DFT results

Crystal, System, Method, Remark, Transition level above valence band of 4H-SiC (+1/0) [eV], Transition level above valence band of 4H-SiC (0/-1) [eV]
carbon substituted for silicon near the interface of SiO2 with the (11-20) face of 4H-SiC, Δz = 0.9 Å into 4H-SiC from interface 1, HISS, one site in one model; the same calculation in HSE06 missed its lab check, 0.07, 3.49